Q: What does the study of doping limits (r2SCAN+rVV10, against HSE06's band edges) give for cubic CdIn2S4?
A: The n-type doping limit below the CBM is -0.37 eV and the p-type Fermi-level pinning energy above the valence-band maximum is 1.08 eV.

Task: estimate the the study of doping limits (r2SCAN, against HSE06's band edges) result for TiSnO4 (Cmmm).
Answer: n-type doping limit below the CBM -0.312 eV and p-type Fermi-level pinning energy above the valence-band maximum 1.11 eV

Q: What does the study of doping limits (r2SCAN, against HSE06's band edges) give for rhombohedral Ga3NO3 (R-3m)?
A: The n-type doping limit below the CBM is -0.11 eV and the p-type Fermi-level pinning energy above the valence-band maximum is 2.75 eV.

Task: estimate the the study of doping limits (r2SCAN, against HSE06's band edges) result for orthorhombic O5TiY2.
Answer: n-type doping limit below the CBM 0.03 eV and p-type Fermi-level pinning energy above the valence-band maximum 1.39 eV

Q: What does the study of doping limits (r2SCAN, against HSE06's band edges) give for dolomite-type B2MgO6Sn?
A: The n-type doping limit below the CBM is 1.00 eV and the p-type Fermi-level pinning energy above the valence-band maximum is 1.71 eV.

Q: What does the study of doping limits (r2SCAN+rVV10, against HSE06's band edges) give for tetragonal Ga2S2Te (I41md)?
A: The n-type doping limit below the CBM is 0.41 eV, the p-type Fermi-level pinning energy above the valence-band maximum is 0.09 eV and the lower of the two doping limits, each measured into the gap from its band edge is 0.09 eV.

Q: What does the study of doping limits (r2SCAN, against HSE06's band edges) give for orthorhombic CdCl3Rb (Pnma)?
A: The n-type doping limit below the CBM is 0.81 eV and the p-type Fermi-level pinning energy above the valence-band maximum is 0.45 eV.

Q: What does the study of doping limits (r2SCAN, against HSE06's band edges) give for orthorhombic Ba2S3Zn (Pnma)?
A: The n-type doping limit below the CBM is 0.21 eV, the p-type Fermi-level pinning energy above the valence-band maximum is 0.20 eV and the max(n-type doping limit below CBM, p-type doping limit above VBM) is 0.21 eV.

Q: What does the study of doping limits (r2SCAN+rVV10, against HSE06's band edges) give for tetragonal MgS2Zn (P-4m2)?
A: The n-type doping limit below the CBM is 0.107 eV and the p-type Fermi-level pinning energy above the valence-band maximum is 0.16 eV.

Task: estimate the the study of doping limits (r2SCAN, against HSE06's band edges) result for tetragonal CuLiSe4Tl2 (I-4).
Answer: n-type doping limit below the CBM -0.41 eV, p-type Fermi-level pinning energy above the valence-band maximum 0.20 eV and lower of the two doping limits, each measured into the gap from its band edge -0.41 eV

Task: estimate the the study of doping limits (r2SCAN+rVV10, against HSE06's band edges) result for orthorhombic SnTe (Pnma).
Answer: n-type doping limit below the CBM -0.19 eV, p-type Fermi-level pinning energy above the valence-band maximum -0.46 eV and lower of the two doping limits, each measured into the gap from its band edge -0.46 eV

Task: estimate the the study of doping limits (r2SCAN, against HSE06's band edges) result for triclinic BaBiCaO6Pr (P-1).
Answer: n-type doping limit below the CBM 1.45 eV

Task: estimate the the study of doping limits (r2SCAN+rVV10, against HSE06's band edges) result for monoclinic Be2MgSe3 (Cc).
Answer: n-type doping limit below the CBM 0.45 eV

Q: What does the study of doping limits (r2SCAN+rVV10, against HSE06's band edges) give for Mg2SeS (P-4m2)?
A: The n-type doping limit below the CBM is -0.74 eV, the p-type Fermi-level pinning energy above the valence-band maximum is 0.38 eV and the lower of the two doping limits, each measured into the gap from its band edge is -0.74 eV.

Q: What does the study of doping limits (r2SCAN, against HSE06's band edges) give for Sr2NbN3 (C2/c)?
A: The n-type doping limit below the CBM is -0.25 eV and the p-type Fermi-level pinning energy above the valence-band maximum is 0.62 eV.

Task: estimate the the study of doping limits (r2SCAN+rVV10, against HSE06's band edges) result for Cd2AsBr (I-42d).
Answer: n-type doping limit below the CBM -0.22 eV

Task: estimate the the study of doping limits (r2SCAN, against HSE06's band edges) result for Ag2BeSiSe4 (I-4).
Answer: n-type doping limit below the CBM 1.152 eV and p-type Fermi-level pinning energy above the valence-band maximum 0.04 eV

Q: What does the study of doping limits (r2SCAN, against HSE06's band edges) give for rhombohedral AlAsSZn (R3m)?
A: The n-type doping limit below the CBM is 0.57 eV, the p-type Fermi-level pinning energy above the valence-band maximum is 0.31 eV and the lower of the two doping limits, each measured into the gap from its band edge is 0.31 eV.

Q: What does the study of doping limits (r2SCAN, against HSE06's band edges) give for monoclinic Au4CdGe2S7 (Cc)?
A: The n-type doping limit below the CBM is 1.103 eV.

Q: What does the study of doping limits (r2SCAN, against HSE06's band edges) give for monoclinic B4C (Cm)?
A: The n-type doping limit below the CBM is 2.326 eV and the p-type Fermi-level pinning energy above the valence-band maximum is -0.58 eV.

Task: estimate the the study of doping limits (r2SCAN, against HSE06's band edges) result for tetragonal OSr2Te (P4/nmm).
Answer: n-type doping limit below the CBM -0.909 eV and p-type Fermi-level pinning energy above the valence-band maximum -0.04 eV

Task: estimate the the study of doping limits (r2SCAN, against HSE06's band edges) result for defect chalcopyrite Al2Te4Zn.
Answer: n-type doping limit below the CBM 0.64 eV, p-type Fermi-level pinning energy above the valence-band maximum 0.53 eV and max(n-type doping limit below CBM, p-type doping limit above VBM) 0.64 eV

Task: estimate the the study of doping limits (r2SCAN, against HSE06's band edges) result for orthorhombic HfO4Sn (Cmmm).
Answer: n-type doping limit below the CBM -0.37 eV and p-type Fermi-level pinning energy above the valence-band maximum 0.64 eV

Task: estimate the the study of doping limits (r2SCAN, against HSE06's band edges) result for tetragonal Al2Ca3O6 (I4/mmm).
Answer: n-type doping limit below the CBM 0.68 eV and p-type Fermi-level pinning energy above the valence-band maximum 0.32 eV